Computed values

α-cristobalite SiO2(101) with 4.9 single silanols per nm², etch step (*CH2)2(*O)SiF + H(g) → (*CH2)(*O)SiF• + *CH3 (H• breaking the Si-C back bond, from the C side; CH2 in place of two of the site's O neighbours), 1.63 nm² cell
functional: ωB97M-V//r2SCAN+rVV10 with a CCSD(T) cluster correction
remark: not checked against measurements
E$_{ads}$ before reaction (negative = bound): 0.01 eV

clean Si(001)-(2×1) surface, reaction NH3(g) → NH2* + H* (dissociative adsorption) at neighbouring atoms of two dimers in one row (bare Si and bare Si), 2.36 nm² surface cell
functional: HSE06-D3(BJ)//r2SCAN+rVV10
remark: not checked against measurements
E$_{ads}$ before reaction (negative = bound): -1.65 eV